Calculated properties

bare β-Si3N4(0001), surface N atom (bonded to H and 2 Si; 0.3 Å below the adsorbate-free surface's top heavy atom) beside reacted SiMe2(NMe2)2 (split into C6H17N2Si (on N and Si) and H (on N)), coverage 0.67 per nm² | r2SCAN on r2SCAN+rVV10 geometries (remark: the surface is metastable, as it has a lower form; other products may be lower) | Bader charge of N (ground state): -1.97 e | Bader charge of N (with the core hole, counting its charge): -1.54 e